transition-state theory on r2SCAN+rVV10 gives the reaction Hf(NEtMe)4 → C12H31HfN4* + H* (by C-H scission; Hf(NEtMe)4 = tetrakis(ethylmethylamido)hafnium) at a full inhibitor layer of aniline (bound by aniline → C6H6N* + ½ H2; 1.9 per nm²) on bare Ru(0001) (1.57 nm² cell, gas at 10 Pa) (remark: not checked against measurements; with estimated vibrations) a log10 of the prefactor of the reaction from the adsorbed state in s⁻¹ (250 °C) of 9.7 and a log10 of the rate constant of the reaction from the adsorbed state in s⁻¹ (250 °C) of 3.8.
transition-state theory on r2SCAN+rVV10 gives the reaction CF3COOH → O2CCF3* + H* (opening one of the surface's Si-O bonds) on OH-terminated amorphous SiO2 (4.1 OH nm⁻²) (supercell area 1.45 nm², p_gas = 10 Pa) (remark: this method missed its lab check on sticking probabilities; a lower path may exist; one patch of a glass that a learned potential made; the slab has a lower form; with estimated vibrations) a log10 of the prefactor of the reaction from the adsorbed state in s⁻¹ (250 °C) of 11.6 and a log10 of the rate constant of the reaction from the adsorbed state in s⁻¹ (250 °C) of -2.1.
transition-state theory on r2SCAN+rVV10 gives the reaction O-H* + Ru(EtCp)2 → O-Ru(EtCp)* + EtCpH (Ru(EtCp)2 = bis(ethylcyclopentadienyl)ruthenium) at a full inhibitor layer of butylphosphonic acid (bound by BuPO3H2 + OH* → PC4H10O3* + H2O; 3.3 per nm²) on amorphous HfO2 with 6.7 OH per nm² (1.19 nm² cell, gas at 10 Pa) (remark: not checked against measurements; one patch of a glass that a learned potential made; with estimated vibrations) a log10 of the prefactor of the reaction from the adsorbed state in s⁻¹ (250 °C) of 12.5 and a log10 of the rate constant of the reaction from the adsorbed state in s⁻¹ (250 °C) of -21.7.
transition-state theory on r2SCAN+rVV10 gives the reaction [C4H7O2]* + MoO2Cl2 → Cl* + [C4H7O2]MoO2Cl at a full inhibitor layer of butanoic acid (bound by nPrCOOH + NH2* → C4H7O2* + NH3; 4.3 per nm²), less one molecule per cell, on amorphous Si3N4 with 4.3 NH2 and 4.3 NH per nm² (1.16 nm² cell, gas at 10 Pa) (remark: not checked against measurements; an unconfirmed saddle; its edge-sharing tetrahedra may be unusually reactive; one patch of a glass that a learned potential made; the slab has a lower form; with estimated vibrations) a log10 of the prefactor of the reaction from the adsorbed state in s⁻¹ (400 °C) of 13.2 and a log10 of the rate constant of the reaction from the adsorbed state in s⁻¹ (400 °C) of -0.2.
transition-state theory on r2SCAN+rVV10 gives the reaction Hf(NMe2)4 → Hf(NMe2)3* + NMe2* (Hf(NMe2)4 = tetrakis(dimethylamido)hafnium) on amorphous TiO2 with 4.1 OH per nm² (1.46 nm² cell, gas at 10 Pa) (remark: this method missed its lab check on sticking probabilities; one patch of a glass that a learned potential made; with estimated vibrations) a log10 of the prefactor of the reaction from the adsorbed state in s⁻¹ (250 °C) of 14.7 and a log10 of the rate constant of the reaction from the adsorbed state in s⁻¹ (250 °C) of 5.0.
transition-state theory on r2SCAN+rVV10 predicts that the reaction [C6H4N3]* + MoCl5 → Cl* + [C6H4N3]MoCl4* at a full inhibitor layer of benzotriazole (bound by benzotriazole → C6H4N3* + ½ H2; 5.0 per nm²) on pristine (100) surface of TiN (supercell area 1.78 nm², p_gas = 10 Pa) (remark: not checked against measurements; a structure isn't fully relaxed; from a constrained structure, not a true saddle; its electronic state is in doubt; the adsorbed precursor is ionized, so this holds only at about one per cell; with estimated vibrations) has a log10 of the prefactor of the reaction from the adsorbed state in s⁻¹ (400 °C) of 10.8 and a log10 of the rate constant of the reaction from the adsorbed state in s⁻¹ (400 °C) of -35.3.
transition-state theory on r2SCAN+rVV10 gives the reaction [C5H13O2Si]* + Hf(OtBu)4 → OtBu* + [C5H13O2Si]Hf(OtBu)3* (Hf(OtBu)4 = tetrakis(tert-butoxo)hafnium) at a full inhibitor layer of trimethoxy(propyl)silane (bound by Si(nPr)(OMe)3 → SiC5H13O2* + CH2O* + ½ H2; 2.0 per nm²) on clean (110) facet of W (supercell area 1.48 nm², p_gas = 10 Pa) (remark: not checked against measurements; from a constrained structure, not a true saddle; with estimated vibrations) a log10 of the prefactor of the reaction from the adsorbed state in s⁻¹ (250 °C) of 9.7 and a log10 of the rate constant of the reaction from the adsorbed state in s⁻¹ (250 °C) of -41.2.
transition-state theory on r2SCAN+rVV10 predicts that the reaction SiMe3(NMe2) → SiMe3* + NMe2* (SiMe3(NMe2) = (dimethylamino)trimethylsilane) on (2×1)-O/Mo(110) with 1/2 ML of O at 3-fold sites (supercell area 1.12 nm², p_gas = 10 Pa) (remark: this method missed its lab check on sticking probabilities) has a log10 of the prefactor of the reaction from the adsorbed state in s⁻¹ (250 °C) of 11.7 and a log10 of the rate constant of the reaction from the adsorbed state in s⁻¹ (250 °C) of 6.3.
transition-state theory on r2SCAN+rVV10 gives the reaction [C2H5S]* + HfCp(NMe2)3 → NMe2* + [C2H5S]Hf(C5H5)(NMe2)2 (HfCp(NMe2)3 = (cyclopentadienyl)tris(dimethylamido)hafnium) at a full inhibitor layer of ethanethiol (bound by EtSH → C2H5S* + ½ H2; 6.1 per nm²), less one molecule per cell, on clean (111) facet of Cu (supercell area 1.48 nm², p_gas = 10 Pa) (remark: not checked against measurements; from a constrained structure, not a true saddle; with estimated vibrations) a log10 of the prefactor of the reaction from the adsorbed state in s⁻¹ (250 °C) of 12.7 and a log10 of the rate constant of the reaction from the adsorbed state in s⁻¹ (250 °C) of -11.5.
transition-state theory on r2SCAN+rVV10 gives the reaction O-H* + Mo(MeCp)(CO)2(NO) → O-Mo(CO)2(NO)* + MeCpH (Mo(MeCp)(CO)2(NO) = dicarbonyl(methylcyclopentadienyl)(nitrosyl)molybdenum) at a full inhibitor layer of (dimethylamino)trimethylsilane (bound by SiMe3(NMe2) + H* → SiC3H9* + C2H7N; 2.7 per nm²), less one molecule per cell, on amorphous Al2O3 with 7.2 OH per nm² (1.11 nm² cell, gas at 10 Pa) (remark: not checked against measurements; an unconfirmed saddle; one patch of a glass that a learned potential made; the slab has a lower form; with estimated vibrations) a log10 of the prefactor of the reaction from the adsorbed state in s⁻¹ (250 °C) of 13.5 and a log10 of the rate constant of the reaction from the adsorbed state in s⁻¹ (250 °C) of -1.5.